Computed values

According to DFT-PBEsol, orthorhombic ZrNbC2 in Pmmn, no. 59 (2 + 2 superlattice) has an avg. distance from Nb to its 6 NNs of 2.252 Å.